Formula  Symmetry  Theory  Remark  Energy of mixing from Cs2In3 and K2In3 in the I4/mmm structure [meV/atom]
CsKIn3  I4/mmm, No. 139  r²SCANh+SOC  doubtful: it includes the strain energy of another functional's geometry  3.025